DFT results

Calculations on GeBrF3 (No. 36) (at p = 3 GPa) with TASK yield a calculated direct band gap of 5.472 eV.